Simulation summary

CdBeSe2 (space group Pna21), light: 405, lifetime: 1, gap: HSE06, bands: semilocal by HSE06, with r²SCAN's spin-orbit correction → calculated band-gap energy (E_g) in the PV cell 2.72 eV